Simulation summary

compound & space group & theory & formation energy [eV per atom] \\
\hline
rhombohedral PdCu$_3$Au$_3$ & R-3, No. 148 & r2SCAN & -0.1 \\
monoclinic C$_4$H$_{10}$ClF$_2$N & P2$_1$/c, No. 14 & r²SCAN+rVV10 & -0.5 \\